We ran HSE06@PBE on ordered Mg0.5Cd0.5S0.5Se0.5 [P3m1] (-1.2% biaxial strain in the (10-10) plane) and found that its calculated smallest direct gap is 2.195 eV.